Relaxed structures from a DFT study of these cases:
- Cl on Si's site in NiSi (Pnma)
- off-center Cl on Ni's site in NiSi (Pnma)
- an added Cl atom in NiSi (Pnma)
- Cl on Si's site near Si on Ni's site in NiSi (Pnma)

They can include metastable forms and reference structures, such as a clean host or a free molecule. Learned potentials proposed many of the starting structures, and made any amorphous part.

A periodic cell (ClNi95Si96), relaxed in r2SCAN:
192
Lattice="-10.2237 10.0283 0 10.2237 10.0283 0 0 -10.0283 -11.1466" pbc="T T T"
Si 0.907 -5.847 -10.685
Si -4.196 -2.507 -10.687
Si 0.921 -2.507 -10.669
Si -9.316 0.834 -10.677
Si -4.196 0.822 -10.686
Si 0.907 0.833 -10.685
Si 6.034 0.877 -10.676
Si -4.19 4.137 -10.676
Si 0.908 4.18 -10.677
Si 6.027 4.192 -10.686
Si 0.894 7.521 -10.69
Ni -2.589 -4.173 -10.1
Si 6.243 -2.507 -10.147
Ni -7.719 -0.844 -10.093
Ni -2.589 -0.841 -10.1
Ni 7.659 -0.746 -10.067
Ni -7.717 2.499 -10.095
Ni -2.587 2.485 -10.092
Ni 2.506 2.515 -10.095
Ni 7.636 2.529 -10.092
Ni -2.565 5.761 -10.067
Ni 2.504 5.858 -10.093
Ni 2.498 -4.201 -10.043
Ni 2.498 -0.814 -10.043
Ni -0.041 -7.51 -9.414
Ni -0.033 -4.176 -9.41
Ni -5.157 -0.841 -9.419
Ni -0.033 -0.839 -9.41
Ni -5.153 2.485 -9.409
Ni -0.041 2.496 -9.414
Ni 5.07 2.529 -9.409
Ni -0.045 5.852 -9.411
Ni 5.067 5.855 -9.419
Ni -0.045 9.191 -9.411
Ni 5.068 -0.745 -9.327
Ni -5.155 5.759 -9.327
Si -1.634 -5.836 -8.825
Si -1.632 -2.507 -8.832
Si 3.464 -2.507 -8.824
Si -6.769 0.832 -8.835
Si -1.634 0.822 -8.825
Si 3.453 0.875 -8.788
Si 8.598 0.876 -8.796
Si -6.771 4.139 -8.788
Si -1.625 4.138 -8.796
Si 3.455 4.183 -8.835
Si -1.64 7.521 -8.829
Si 3.456 7.521 -8.817
Si 1.638 -4.183 -7.869
Si -3.472 -0.836 -7.909
Si 1.638 -0.831 -7.869
Si -8.596 2.522 -7.902
Si -3.463 2.494 -7.9
Si 1.627 2.492 -7.902
Si 6.76 2.52 -7.9
Si 1.636 5.852 -7.889
Si 6.752 5.85 -7.909
Si 1.636 9.191 -7.889
Si -3.453 5.817 -7.85
Si -3.453 9.226 -7.85
Ni 0.037 -5.839 -7.298
Ni 0.045 -2.507 -7.305
Ni -5.077 0.839 -7.332
Ni 0.037 0.824 -7.298
Ni 5.152 0.867 -7.284
Ni -5.072 4.147 -7.284
Ni 0.045 4.177 -7.299
Ni 5.146 4.175 -7.332
Ni -5.067 7.521 -7.322
Ni 0.038 7.521 -7.299
Ni 5.15 7.521 -7.33
Ni 0.045 10.866 -7.299
Ni 2.581 4.145 -6.662
Ni 2.581 10.897 -6.662
Ni -2.503 -2.507 -6.645
Ni 2.603 -2.507 -6.619
Ni -2.503 0.826 -6.636
Ni 2.59 0.843 -6.606
Ni -7.634 4.171 -6.606
Ni -2.502 4.152 -6.609
Ni 7.721 4.188 -6.636
Ni -2.512 7.521 -6.628
Ni 2.599 7.521 -6.612
Ni -2.502 10.89 -6.609
Si 4.162 5.828 -6.063
Si 4.162 9.214 -6.063
Si -0.91 -4.17 -6.027
Si -0.91 -0.845 -6.027
Si 4.2 -0.83 -6.044
Si -6.035 2.496 -6.029
Si -0.907 2.496 -6.035
Si 4.189 2.518 -6.029
Si -6.024 5.844 -6.044
Si -0.905 5.854 -6.032
Si -0.905 9.189 -6.032
Si -0.907 12.546 -6.035
Si -4.183 0.897 -5.162
Si 6.041 4.117 -5.162
Si 6.037 7.521 -5.181
Si 0.913 -2.507 -5.107
Si 0.911 0.829 -5.098
Si -4.195 4.177 -5.106
Si 0.905 4.156 -5.117
Si -4.19 7.521 -5.11
Si 0.947 7.521 -5.083
Si -4.195 10.866 -5.106
Si 0.905 10.886 -5.117
Si 0.911 14.214 -5.098
Ni 2.433 5.753 -4.585
Ni 2.433 9.29 -4.585
Ni -2.6 -0.85 -4.516
Ni 2.519 -0.842 -4.517
Ni -2.586 2.512 -4.518
Ni 2.508 2.508 -4.515
Ni -2.593 5.849 -4.525
Ni -7.704 5.856 -4.517
Ni 7.624 5.865 -4.516
Ni -2.593 9.194 -4.525
Ni -2.586 12.53 -4.518
Ni 2.508 12.535 -4.515
Ni 5.122 5.707 -3.95
Ni 5.122 9.336 -3.95
Ni -0.048 -0.842 -3.83
Ni -5.155 2.525 -3.84
Ni -0.041 2.501 -3.834
Ni 5.068 2.489 -3.84
Ni -0.049 5.848 -3.844
Ni -5.152 5.853 -3.846
Ni -5.152 9.189 -3.846
Ni -0.049 9.195 -3.844
Ni -0.041 12.541 -3.834
Ni -0.048 15.884 -3.83
Si -1.626 0.849 -3.252
Si 3.462 0.832 -3.252
Si -6.762 4.182 -3.252
Si 3.456 4.192 -3.251
Si -1.635 7.521 -3.251
Si 3.456 10.851 -3.251
Si -1.626 14.194 -3.252
Si -1.635 4.186 -3.248
Si -6.761 7.521 -3.243
Si 8.563 7.521 -3.236
Si -1.635 10.856 -3.248
Cl 4.146 7.521 -3.062
Si -3.468 2.536 -2.332
Si 1.643 2.507 -2.323
Si 6.786 5.711 -2.347
Si 1.648 5.843 -2.342
Si -3.469 5.857 -2.328
Si -8.589 9.185 -2.319
Si -3.469 9.185 -2.328
Si 1.648 9.199 -2.342
Si 6.786 9.332 -2.347
Si -3.468 12.507 -2.332
Si 1.643 12.536 -2.323
Si 1.634 15.886 -2.319
Ni 0.046 0.836 -1.726
Ni 5.155 4.12 -1.736
Ni -5.08 4.192 -1.735
Ni 0.05 4.196 -1.734
Ni -5.077 7.521 -1.735
Ni 0.065 7.521 -1.741
Ni 0.05 10.846 -1.734
Ni -5.08 10.85 -1.735
Ni 5.155 10.923 -1.736
Ni 0.046 14.206 -1.726
Ni 0.008 17.55 -1.726
Si 5.294 7.521 -1.155
Ni -2.513 4.19 -1.055
Ni -2.511 7.521 -1.054
Ni 7.568 7.521 -1.08
Ni -7.635 10.858 -1.053
Ni -2.513 10.853 -1.055
Ni 2.588 14.213 -1.053
Ni 2.586 4.168 -1.048
Ni -7.632 7.521 -1.048
Ni 2.56 7.521 -1.008
Ni 2.586 10.874 -1.048
Ni 7.728 10.926 -1.036
Ni -2.496 14.145 -1.036
Si -0.896 2.528 -0.462
Si -6.032 5.856 -0.461
Si -0.904 5.86 -0.468
Si -6.032 9.187 -0.461
Si -0.904 9.183 -0.468
Si 9.29 9.198 -0.47
Si -6.035 12.512 -0.455
Si -0.896 12.514 -0.462
Si 4.189 12.559 -0.455
Si -0.934 15.873 -0.47
Si 4.187 5.684 -0.342
Si 4.187 9.358 -0.342

A periodic cell (ClNi95Si96), relaxed in r2SCAN:
192
Lattice="-10.2237 10.0283 0 10.2237 10.0283 0 0 -10.0283 -11.1466" pbc="T T T"
Si 0.917 -5.845 -10.687
Si -4.199 -2.507 -10.688
Si 0.926 -2.507 -10.709
Si -9.319 0.827 -10.687
Si -4.197 0.829 -10.685
Si 0.917 0.831 -10.687
Si 6.027 0.854 -10.671
Si -4.196 4.161 -10.671
Si 0.904 4.187 -10.687
Si 6.027 4.185 -10.685
Si 0.916 7.521 -10.697
Cl 6.431 -2.507 -10.551
Ni -2.594 -4.176 -10.1
Ni 2.515 -4.166 -10.087
Ni -7.709 -0.835 -10.098
Ni -2.594 -0.839 -10.1
Ni 2.515 -0.848 -10.087
Ni -7.717 2.496 -10.094
Ni -2.591 2.489 -10.095
Ni 2.507 2.519 -10.094
Ni 7.633 2.525 -10.095
Ni 2.515 5.849 -10.098
Ni 7.684 -0.708 -9.988
Ni -2.54 5.723 -9.988
Ni -0.033 -7.516 -9.418
Ni -0.029 -4.173 -9.419
Ni -5.151 -0.84 -9.416
Ni -0.029 -0.841 -9.419
Ni -5.159 2.491 -9.411
Ni -0.033 2.502 -9.418
Ni 5.065 2.523 -9.411
Ni -0.038 5.869 -9.417
Ni 5.073 5.854 -9.416
Ni -0.038 9.173 -9.417
Ni 5.005 -0.729 -9.346
Ni -5.219 5.743 -9.346
Si -1.636 -5.842 -8.827
Si -1.633 -2.507 -8.835
Si 3.485 -2.507 -8.809
Si -6.759 0.831 -8.825
Si -1.636 0.828 -8.827
Si 3.462 0.86 -8.813
Si 8.601 0.889 -8.782
Si -1.623 4.125 -8.782
Si -6.762 4.154 -8.813
Si 3.464 4.183 -8.825
Si -1.608 7.521 -8.762
Si 3.463 7.521 -8.831
Si 1.646 -4.171 -7.895
Si -3.468 -0.833 -7.905
Si 1.646 -0.843 -7.895
Si -8.583 2.509 -7.895
Si -3.472 2.501 -7.9
Si 1.641 2.505 -7.895
Si 6.752 2.513 -7.9
Si 6.755 5.848 -7.905
Si 1.642 5.851 -7.899
Si 1.642 9.191 -7.899
Si -3.491 5.807 -7.835
Si -3.491 9.236 -7.835
Ni 0.044 -5.847 -7.312
Ni 0.039 -2.507 -7.31
Ni -5.076 0.841 -7.317
Ni 0.044 0.832 -7.312
Ni 5.141 0.878 -7.274
Ni -5.083 4.137 -7.274
Ni 0.051 4.172 -7.297
Ni 5.147 4.173 -7.317
Ni -5.066 7.521 -7.305
Ni 0.058 7.521 -7.282
Ni 5.148 7.521 -7.32
Ni 0.051 10.87 -7.297
Ni -2.517 -2.507 -6.642
Ni 2.598 -2.507 -6.621
Ni -2.517 0.836 -6.635
Ni 2.593 0.83 -6.627
Ni -2.511 4.15 -6.597
Ni -7.631 4.184 -6.627
Ni 2.586 4.174 -6.63
Ni 7.707 4.178 -6.635
Ni -2.514 7.521 -6.613
Ni 2.592 7.521 -6.629
Ni -2.511 10.893 -6.597
Ni 2.586 10.868 -6.63
Si 4.19 5.841 -6.064
Si 4.19 9.201 -6.064
Si -0.909 -4.179 -6.049
Si -0.909 -0.835 -6.049
Si 4.202 -0.829 -6.038
Si -6.038 2.496 -6.022
Si -0.908 2.494 -6.032
Si 4.185 2.518 -6.022
Si -6.022 5.843 -6.038
Si -0.916 5.844 -6.034
Si -0.916 9.199 -6.034
Si -0.908 12.549 -6.032
Si 0.913 -2.507 -5.113
Si 0.916 0.831 -5.111
Si -4.208 0.855 -5.129
Si -4.203 4.177 -5.1
Si 0.901 4.165 -5.111
Si 6.016 4.159 -5.129
Si -4.202 7.521 -5.111
Si 0.917 7.521 -5.103
Si 6.018 7.521 -5.146
Si -4.203 10.866 -5.1
Si 0.901 10.877 -5.111
Si 0.916 14.212 -5.111
Ni -2.608 -0.824 -4.558
Ni 7.615 5.838 -4.558
Ni 2.517 -0.84 -4.523
Ni -2.593 2.509 -4.52
Ni 2.506 2.502 -4.517
Ni -2.596 5.846 -4.519
Ni 2.502 5.802 -4.547
Ni -7.707 5.854 -4.523
Ni -2.596 9.196 -4.519
Ni 2.502 9.241 -4.547
Ni -2.593 12.533 -4.52
Ni 2.506 12.541 -4.517
Ni 5.059 5.842 -3.867
Ni 5.059 9.201 -3.867
Ni -0.044 -0.836 -3.846
Ni -5.154 2.52 -3.841
Ni -0.039 2.504 -3.839
Ni 5.07 2.494 -3.841
Ni -0.04 5.849 -3.841
Ni -5.152 5.853 -3.838
Ni -5.152 9.19 -3.838
Ni -0.04 9.194 -3.841
Ni -0.039 12.539 -3.839
Ni -0.044 15.879 -3.846
Si 3.342 7.521 -3.394
Si -1.627 0.847 -3.269
Si 3.464 0.829 -3.251
Si -6.76 4.185 -3.251
Si -1.638 4.181 -3.25
Si -6.755 7.521 -3.251
Si -1.643 7.521 -3.258
Si 8.593 7.521 -3.324
Si -1.638 10.861 -3.25
Si -1.627 14.195 -3.269
Si 3.472 4.162 -3.25
Si 3.472 10.88 -3.25
Si 6.774 5.752 -2.401
Si 6.774 9.29 -2.401
Si -3.46 2.523 -2.329
Si 1.641 2.497 -2.324
Si 1.643 5.842 -2.326
Si -3.469 5.851 -2.325
Si -8.59 9.186 -2.326
Si -3.469 9.191 -2.325
Si 1.643 9.201 -2.326
Si -3.46 12.52 -2.329
Si 1.641 12.545 -2.324
Si 1.634 15.885 -2.326
Ni 5.158 4.109 -1.751
Si 5.052 7.521 -1.8
Ni 5.158 10.933 -1.751
Ni 0.039 0.837 -1.738
Ni -5.074 4.181 -1.737
Ni 0.044 4.178 -1.735
Ni -5.072 7.521 -1.735
Ni 0.039 7.521 -1.744
Ni -5.074 10.862 -1.737
Ni 0.044 10.865 -1.735
Ni 0.039 14.205 -1.738
Ni 0.023 17.55 -1.735
Ni 7.687 7.521 -1.268
Ni -2.513 4.187 -1.053
Ni 2.593 4.17 -1.061
Ni -7.627 7.521 -1.056
Ni -2.521 7.521 -1.059
Ni 2.63 7.521 -1.103
Ni -7.631 10.854 -1.054
Ni -2.513 10.856 -1.053
Ni 2.593 10.873 -1.061
Ni 7.707 10.866 -1.053
Ni -2.516 14.205 -1.053
Ni 2.592 14.217 -1.054
Si -0.913 2.509 -0.468
Si -6.027 5.851 -0.466
Si -0.91 5.855 -0.469
Si -6.027 9.191 -0.466
Si -0.91 9.188 -0.469
Si 9.302 9.2 -0.47
Si -6.03 12.514 -0.452
Si -0.913 12.534 -0.468
Si 4.193 12.557 -0.452
Si -0.922 15.871 -0.47
Si 4.198 5.723 -0.417
Si 4.198 9.319 -0.417
